At the HSE06 on r²SCAN geometries level, an In atom (bonded to 5 O; 3.80 Å from the defect) at an O vacancy holding two H (charge +2; as one H on metal and a hydroxyl; the missing O was bonded to 1 In, 1 Ga and 1 Zn; nearest metals Ga at 1.8 Å, In at 2.4 Å, Zn at 2.5 Å, Zn at 3.0 Å and Ga at 3.6 Å) in amorphous InGaZnO$_4$ (a-InGaZnO$_4$) (remark: such values missed their lab check, which had only other elements; a learned potential made the glass) shows a quadrupole coupling C_Q of ¹¹⁵In of 178 MHz.